DFT results

Q: What does r2SCAN+rVV10 give for the reaction [S]* + Ta(NtBu)(NMe2)3 → NMe2* + [S]Ta(NtBu)(NMe2)2 (Ta(NtBu)(NMe2)3 = (tert-butylimido)tris(dimethylamido)tantalum) at a full inhibitor layer of butanethiol (bound by BuSH → C4H9* + S* + ½ H2; 2.7 per nm²), less one molecule per cell, on bare W(110) (1.48 nm² cell)?
A: The Bader charge of the reacting W atom at the transition state is 0.12 e, the Bader charge of the reacting S atom at the transition state is -0.94 e, the Bader charge of the reacting Ta atom at the transition state is 2.48 e and the Bader charge of the reacting N atom at the transition state is -1.21 e.